{"formula": "trigonal La2GeBr2", "sg": "P-3m1, trigonal", "xc": "DFT-LDA", "theoretical smallest valence-to-conduction band gap at the same k-point [eV]": 0.241}
{"formula": "MnCoGe", "sg": "I4mm", "xc": "GGA-PBEsol", "remark": "without LO-TO splitting", "highest phonon wavenumber at q = 0 (without LO–TO splitting) [cm^-1]": 269}